Calculated properties

Sr5Al9 in R-3m, no. 166 | DFT (r2SCAN) | wavelength (dip in reflectance): 650 nm | reflectance (dip in reflectance): 53 %
Li4Ni3Fe(PO4)4 in Pm, no. 6 | r²SCAN+U | energy of formation: -2.3 eV/atom
KZn2PuCl8 in R-3 | r²SCAN+rVV10 | energy of formation: -1.9 eV/atom
La2Pt4GaSi3 in P-4m2, no. 115 | DFT (r2SCAN) | nearest neighbours (Pt–Si): 2.43 Å | nearest neighbours (Pt–Ga): 2.52 Å | nearest neighbours (La–Pt): 3.26 Å
Ba2Sr5Ca2 in C2/m, no. 12 | DFT (r2SCAN) | nearest neighbours (Sr–Sr): 4.00 Å | nearest neighbours (Sr–Ca): 4.06 Å | nearest neighbours (Ba–Ba): 4.17 Å
C13H12AgN3S2 in P-1, no. 2 | r²SCAN+rVV10 | distance to the next valence band: 0.01 eV
HgPdRh2O6 in Cmmm, no. 65 | DFT (r2SCAN) | mean Bader charge (Hg): 1.04 e | mean Bader charge (Pd): 1.02 e | mean Bader charge (Rh): 1.63 e | mean Bader charge (O): -0.89 e
Sc3Ag2In in P4/mmm, no. 123 | DFT (r2SCAN) | mean Bader basin volume (Sc): 12.5 Å³ | mean Bader basin volume (Ag): 28.0 Å³ | mean Bader basin volume (In): 31.1 Å³
Ba4ZnNb3O12 in Im-3m, no. 229 | DFT (r2SCAN) | electrons per atom (filled shells, O 2p): 5.0 | band centre from the Fermi level (filled shells, O 2p): -5.15 eV
Ca3La2Si4 in Pnma | DFT (r2SCAN) | calculated band gap: 0.2 eV
cubanite (CuFe2S3) in Pnma, no. 62 | DFT (r2SCAN) | elastic constant (C44): 25.9 GPa | elastic constant (C55): 23.6 GPa | elastic constant (C66): 19.1 GPa
HfCr2Pt9 in P4/mmm, no. 123 | DFT (r2SCAN) | states at the Fermi level per eV per atom of its element (Hf 5d): 0.15 | states at the Fermi level per eV per atom of its element (Cr 3d): 1.39 | states at the Fermi level per eV per atom of its element (Pt 5d): 0.90
VNi6Sn in P4/mmm | DFT (r2SCAN) | net moment: 0.0 μB/atom
ZrMnSb2 in C2/m, no. 12 | DFT (r2SCAN) | states at the Fermi level per eV per atom of its element (Zr 4d): 0.55 | states at the Fermi level per eV per atom of its element (Mn 3d): 0.31 | states at the Fermi level per eV per atom of its element (Sb 5s): 0.017 | states at the Fermi level per eV per atom of its element (Sb 5p): 0.27
Sr2Ca3Pt2 in C2/m, no. 12 | DFT (r2SCAN) | absorption of a small sphere in water (400 to 700 nm): 39 μm²/μm³ | absorption of a small sphere in water (700 to 1350 nm): 6.9 μm²/μm³
ThCoGa4 in Cmcm, no. 63 | DFT (r2SCAN) | colour CIELAB (L*): 81 | colour CIELAB (a*): -1 | colour CIELAB (b*): 2 | colour CIELAB (C*): 2